DFT results

| Formula | Symmetry | Case | Theory | Remark | Surface formation energy [J m⁻²] | experiment |
|---|---|---|---|---|---|---|
| MgZn3O4 | Amm2 | (010) surface, 3.9 Å film | CHGNet 0.3.0 (machine-learned potential) | doubtful: the cell's symmetry or starting geometry may have kept it from a lower structure | 2.1 | - |
| InGaAlSb3 | P3m1 | (11-20) surface, 6.7 Å film | PET-OMAD-S+D3(BJ) (machine-learned potential) | - | 0.7 | - |
| (100) SrCu2Sb2 surface | P4/nmm | thickness t = 9.2 Å | r²SCAN | doubtful: it includes the strain energy of another functional's geometry | 0.7 | - |
| (001) B1 PbS surface | - | thickness t = 5.9 Å | LAK | doubtful: it includes the strain energy of another functional's geometry | 0.1 | - |
| (11-20) LiGaTe2 surface | R3m | thickness t = 4.3 Å | PET-OMat-S (machine-learned potential) | - | 0.1 | - |
| (111) Ag surface | - | thickness t = 16.8 Å | MEAM (force field) | - | 0.8 | Ag (Fm-3m): mean surface energy = 1.14 J/m² |
| niccolite (NiAs) | - | (11-20) facet, thickness t = 3.6 Å | GGA-PBE | - | 0.5 | - |
| HfZrO4 | Pmmn | (010) surface, 5.4 Å film | GGA-PBEsol | - | 1.8 | - |
| Al2B2N3P | Cm | (010) surface, 5.4 Å film | PET-MAD-S 1.6 (machine-learned potential) | - | 1.2 | - |
| (001) C11b NbSi2 surface | I4/mmm | thickness t = 4.1 Å | MACE-MPA-0 (machine-learned potential) | - | 1.8 | - |
| (11-20) HCdOCl surface | P63mc | thickness t = 3.7 Å | MACE-MPA-0 (machine-learned potential) | doubtful | 0.2 | - |
| rutile TiO2 | P42/mnm | (100) surface, 9.2 Å film | GGA-PBE | doubtful: it includes the strain energy of another functional's geometry | 0.7 | TiO2 (rutile, P42/mnm): mean surface energy = 2.2 J/m² (surface enthalpy) |
| (001) MoPt2-type VNi2 surface | - | thickness t = 15.0 Å | GGA-PBEsol | - | 3.1 | - |
| (11-20) WC-type VN surface | - | thickness t = 8.1 Å | PET-OMat-S (machine-learned potential) | - | 3.1 | - |
| (100) Ga6P3Sb2As surface | C2 | thickness t = 18.4 Å | PET-OMAD-S (machine-learned potential) | - | 0.6 | - |
| (110) MgIn surface | P4/mmm | thickness t = 11.6 Å | GGA-PBEsol | doubtful: it includes the strain energy of another functional's geometry | 0.7 | - |